Computed values

## TiPt2CoSi4 in Pm, +0.75% uniaxial strain along [010]
r²SCAN results
density of electronic states g(E) within roughly 0.2 eV on either side of the Fermi level: 0.286 states/eV per atom

## Zr4CN3 in Cmmm, +2% axial strain in the [001] direction
GGA-PBEsol results
density of electronic states g(E) within roughly 0.2 eV on either side of the Fermi level: 0.294 states/eV per atom

## FeReAs in P-62m
GGA-PBE results
density of electronic states g(E) within roughly 0.2 eV on either side of the Fermi level: 0.695 states/eV per atom
near-EF spin polarization: 25.21 %
maximum atom-resolved spin moment: 0.368 μ_B

## Nb3WS4Se4, sheet, +3% uniaxial strain in its plane, at right angles to a shortest lattice vector
r²SCAN results
density of electronic states g(E) within roughly 0.2 eV on either side of the Fermi level: 0.559 states/eV per atom

## Heusler Co2MnSb in Fm-3m
DFT-LDA results
remark: doubtful
density of electronic states g(E) within roughly 0.2 eV on either side of the Fermi level: 0.783 states/eV per atom
near-EF spin polarization: -33.22 %

## NbSe2, atomically thin sheet, uniaxial strain of -1.2% in the sheet plane, transverse to the shortest primitive vector
GGA-PBEsol results
density of electronic states g(E) within roughly 0.2 eV on either side of the Fermi level: 0.864 states/eV per atom
strain energy Es: 1.353 meV atom⁻¹
uniaxial stress as force per unit width (positive for tension): -0.962 N/m

## Cu4SbAs in P4mm, +2.25% equibiaxial strain in (001), other strain components zero
DFT-LDA results
density of electronic states g(E) within roughly 0.2 eV on either side of the Fermi level: 0.356 states/eV per atom

## Ru2Ta in Fd-3m
WC results
density of electronic states g(E) within roughly 0.2 eV on either side of the Fermi level: 1.226 states/eV per atom

## Ru2SrBaO6 in Imm2
GGA-PBE results
density of electronic states g(E) within roughly 0.2 eV on either side of the Fermi level: 0.384 states/eV per atom
near-EF spin polarization: -41.96 %
maximum atom-resolved spin moment: 1.331 μ_B

## Al3InSb4 in Pmm2
GGA-PBEsol results
density of electronic states g(E) within roughly 0.2 eV on either side of the Fermi level: 0.615 states/eV per atom

## Cu4SeTe3 in P-6m2
AM05 results
density of electronic states g(E) within roughly 0.2 eV on either side of the Fermi level: 0.418 states/eV per atom

## TiW4 in R-3m
GGA-PBEsol results
density of electronic states g(E) within roughly 0.2 eV on either side of the Fermi level: 0.443 states/eV per atom
orientationally averaged unscreened plasma frequency: 5.613 eV
basal-plane Drude plasma energy ħω_p: 5.912 eV
Drude plasma energy ħω_p along the c axis: 4.962 eV
product of resistivity and electron mean free path, averaged over directions: 11.36 10⁻¹⁶ Ω m²
in-plane ρλ product: 10.32 10⁻¹⁶ Ω m²

## TiAl3-type Pd3V
LAK results
density of electronic states g(E) within roughly 0.2 eV on either side of the Fermi level: 0.629 states/eV per atom
mean Fermi velocity ⟨vF⟩: 3.780 10⁵ m/s
near-EF spin polarization: 36.41 %
maximum atom-resolved spin moment: 1.050 μ_B

## In2NiCu3Ag2 in R3m, at 3 gigapascals
GGA-PBE results
density of electronic states g(E) within roughly 0.2 eV on either side of the Fermi level: 0.345 states/eV per atom

## Nb3Zr2CN4 in Immm, in the Ti2Nb3CN4 lattice
GGA-PBE results
density of electronic states g(E) within roughly 0.2 eV on either side of the Fermi level: 0.376 states/eV per atom

## NbVO4 in P-4m2
r²SCAN results
remark: doubtful
density of electronic states g(E) within roughly 0.2 eV on either side of the Fermi level: 0.070 states/eV per atom
near-EF spin polarization: 72.93 %

## GeIn2STe3, sheet, on the lattice of GeAs2STe3
DFT-LDA results
density of electronic states g(E) within roughly 0.2 eV on either side of the Fermi level: 0.292 states/eV per atom

## corundum V2O3 in R-3c
GGA-PBEsol results
remark: doubtful
density of electronic states g(E) within roughly 0.2 eV on either side of the Fermi level: 0.304 states/eV per atom
near-EF spin polarization: 19.76 %

## VNb2Hf2N5 in I4/mmm
GGA-PBEsol results
remark: doubtful: the cells may be in different spin or electronic states, so their differences needn't come from the stated change
density of electronic states g(E) within roughly 0.2 eV on either side of the Fermi level: 0.452 states/eV per atom

## In3PdNi2 in Cmmm, at 12 gigapascals
r²SCAN results
density of electronic states g(E) within roughly 0.2 eV on either side of the Fermi level: 0.425 states/eV per atom

## VMoS2Se2 in P-6m2, (0001) biaxial strain, ε = -1.5%
PBE+D3(BJ) results
density of electronic states g(E) within roughly 0.2 eV on either side of the Fermi level: 0.456 states/eV per atom
near-EF spin polarization: -34.29 %
maximum atom-resolved spin moment: 0.610 μ_B
strain energy Es: 6.152 meV atom⁻¹
mean in-plane stress (negative in compression): -3.506 GPa

## GaCuO2 in Cmmm
vdW-DF-cx results
remark: doubtful
density of electronic states g(E) within roughly 0.2 eV on either side of the Fermi level: 0.243 states/eV per atom

## W2NbSi6 in C222, +1% axial strain in the [100] direction
r²SCAN results
density of electronic states g(E) within roughly 0.2 eV on either side of the Fermi level: 0.230 states/eV per atom
strain energy Es: 1.646 meV atom⁻¹
σ_uniaxial (tensile > 0): 3.733 GPa

## L21 AlCo2Cr, (111) biaxial strain, ε = +1%
DFT-LDA results
density of electronic states g(E) within roughly 0.2 eV on either side of the Fermi level: 1.070 states/eV per atom
mean Fermi velocity ⟨vF⟩: 1.201 10⁵ m/s
near-EF spin polarization: 96.09 %
maximum atom-resolved spin moment: 1.392 μ_B